First-principles data

DFT-LDA run on Co6PtPd (space group #123), +2.4% axial strain in the [110] direction finished: density of states within about 0.2 eV of the Fermi level = 1.167 states/eV per atom, spin polarisation near the Fermi level = -71.42 %, largest spin moment on one atom = 1.821 μB
LAK run on ordered Ge0.75Sn0.25 (space group #225) finished: density of states within about 0.2 eV of the Fermi level = 0.586 states/eV per atom
vdW-DF2 run on PbHgTe2 (space group #38) finished: density of states within about 0.2 eV of the Fermi level = 0.542 states/eV per atom
WC run on Sr2PtCoSi2 (space group #115), +1.6% (001) biaxial strain finished: density of states within about 0.2 eV of the Fermi level = 0.671 states/eV per atom
DFT-LDA run on RuNiPtGa (space group F-43m) finished: density of states within about 0.2 eV of the Fermi level = 1.459 states/eV per atom, mean Fermi velocity = 1.641 10⁵ m/s
vdW-DF2 run on InCuFe2S4 (space group #121), +1.5% (001) biaxial strain finished: density of states within about 0.2 eV of the Fermi level = 0.804 states/eV per atom, largest spin moment on one atom = 2.610 μB
r2SCAN meta-GGA run on NbCo4Mo5 (space group P4/mmm) (remark: doubtful) finished: density of states within about 0.2 eV of the Fermi level = 0.661 states/eV per atom
BEEF-vdW run on Pd3CuIn2 (space group #156) (remark: doubtful) finished: density of states within about 0.2 eV of the Fermi level = 0.400 states/eV per atom
HSE06 hybrid DFT run on Ga3AlN3Sb (space group Pm) finished: density of states within about 0.2 eV of the Fermi level = 0.106 states/eV per atom
SCAN run on CeCoGeH (space group #129) (remark: doubtful: the average over energy may be far from the value at the Fermi level itself, and can even change the other way) finished: density of states within about 0.2 eV of the Fermi level = 1.498 states/eV per atom
DFT-LDA run on ZrTiSe3Te (space group #8), under an applied pressure of 4.5 GPa finished: density of states within about 0.2 eV of the Fermi level = 0.253 states/eV per atom
rVV10 run on Hf4C2TeSe (space group #187) finished: density of states within about 0.2 eV of the Fermi level = 0.196 states/eV per atom
r2SCAN meta-GGA run on TiFeCoIn (space group #216) finished: density of states within about 0.2 eV of the Fermi level = 0.246 states/eV per atom, mean Fermi velocity = 1.831 10⁵ m/s, shear modulus (Hill average) = 105.0 GPa, Young's modulus (Hill average) = 265.3 GPa, elastic constant C11 = 316.9 GPa, elastic constant C12 = 121.5 GPa
r2SCAN meta-GGA run on Co2IrNi2Al5 (space group #38) finished: density of states within about 0.2 eV of the Fermi level = 0.489 states/eV per atom
DFT-LDA run on InAl3N2As2 (space group #35) finished: density of states within about 0.2 eV of the Fermi level = 0.230 states/eV per atom
DFT-LDA run on Ge5MoRh4 (space group #123) finished: density of states within about 0.2 eV of the Fermi level = 0.648 states/eV per atom
HSE06 hybrid DFT run on Pt2Ni3Si4 (space group #156) (remark: doubtful: it relaxed to a cell whose proportions differ from the given one's by over 8%) finished: density of states within about 0.2 eV of the Fermi level = 0.269 states/eV per atom
DFT (PBEsol) run on TiV2Mo (space group Immm), on the lattice of TiV2Cr finished: density of states within about 0.2 eV of the Fermi level = 1.306 states/eV per atom, mean Fermi velocity = 3.338 10⁵ m/s, shear modulus (Hill average) = 64.84 GPa, Young's modulus (Hill average) = 178.7 GPa, Poisson's ratio (Hill average) = 0.378, longitudinal speed of sound in a polycrystal = 6.557 km/s
HSE06 hybrid DFT run on La4O3 (space group #139), +1% biaxial strain in (001), no Poisson relaxation finished: density of states within about 0.2 eV of the Fermi level = 0.490 states/eV per atom
BEEF-vdW run on TaTi (space group P4/nmm) finished: density of states within about 0.2 eV of the Fermi level = 1.919 states/eV per atom, mean Fermi velocity = 3.218 10⁵ m/s
DFT (PBEsol) run on NiCrSb2 (space group #194), cell parameters taken from NiWSb2 finished: density of states within about 0.2 eV of the Fermi level = 0.745 states/eV per atom, spin polarisation near the Fermi level = -8.93 %, shear modulus (Hill average) = 39.80 GPa, Young's modulus (Hill average) = 100.2 GPa, elastic constant C11 = 100.6 GPa, elastic constant C12 = 44.54 GPa
mTASK run on Hf2V3N5 (space group P-6m2), on the lattice of Nb2V3N5 finished: density of states within about 0.2 eV of the Fermi level = 0.331 states/eV per atom
r2SCAN meta-GGA run on Ti2CrAg (space group #123) finished: density of states within about 0.2 eV of the Fermi level = 0.865 states/eV per atom, mean Fermi velocity = 3.060 10⁵ m/s
DFT (PBEsol) run on TaWN2 (space group #187), -3.6% (0001) biaxial strain finished: density of states within about 0.2 eV of the Fermi level = 0.361 states/eV per atom, mean Fermi velocity = 6.370 10⁵ m/s, energy relative to the unstrained cell = 70.85 meV/atom, mean in-plane stress, positive in tension = -32.31 GPa
r2SCAN meta-GGA run on CoNi2InSb (space group P-6m2), +1.5% uniaxial strain along [1-100], other dimensions held finished: density of states within about 0.2 eV of the Fermi level = 0.862 states/eV per atom, energy relative to the unstrained cell = 2.303 meV/atom, uniaxial stress, positive in tension = 3.296 GPa
DFT-LDA run on InGaPSb (space group #156) finished: density of states within about 0.2 eV of the Fermi level = 0.154 states/eV per atom, mean Fermi velocity = 3.300 10⁵ m/s
OFR2 run on CoNiP (space group #129), +3% (100) biaxial strain (remark: doubtful: the average over energy may be far from the value at the Fermi level itself, and can even change the other way) finished: density of states within about 0.2 eV of the Fermi level = 0.233 states/eV per atom
HSE06 hybrid DFT run on Ru3Ir2Ni2 (space group #166) finished: density of states within about 0.2 eV of the Fermi level = 0.828 states/eV per atom
WC run on HfSn2 (space group #63) finished: density of states within about 0.2 eV of the Fermi level = 0.379 states/eV per atom
MS1 run on B2 PdAl (space group #221), cell parameters taken from PdGa finished: density of states within about 0.2 eV of the Fermi level = 0.312 states/eV per atom, mean Fermi velocity = 9.971 10⁵ m/s
BEEF-vdW run on Pb2In2S3Po2 (space group P-3m1) finished: density of states within about 0.2 eV of the Fermi level = 0.104 states/eV per atom
DFT (PBEsol) run on HfCrN (space group #129) finished: density of states within about 0.2 eV of the Fermi level = 0.529 states/eV per atom, shear modulus (Hill average) = 136.9 GPa, Young's modulus (Hill average) = 351.2 GPa, elastic constant C11 = 505.2 GPa, elastic constant C12 = 197.5 GPa, elastic constant C13 = 136.0 GPa